Computed values

monoclinic TlMg5Cd2InSe8 (P2/m, monoclinic), V_{Cd}⁰ center, Cd-rich / r2SCAN meta-GGA / defect formation enthalpy ΔH_f 0.81 eV